Calculated properties

## orthorhombic SnPbNF (Pmm2, No. 25), freestanding sheet, layer count 1
PET-MAD-S 1.6 (machine-learned potential) results
remark: doubtful: it includes the strain energy of another functional's geometry
E_f: -0.53 eV/atom

## monoclinic magnesium zinc silicide (Mg2ZnSi2) (P2/c, No. 13)
DFT-PBEsol results
E_f: 0.07 eV/atom

## Ag9GaSn2 (P-3m1)
DFT (r2SCAN) results
E_f: 0.04 eV/atom

## orthorhombic tungsten molybdenum silicide (WMo2Si6) (C222, No. 21)
SCAN results
remark: doubtful: it includes the strain energy of another functional's geometry
E_f: -0.35 eV/atom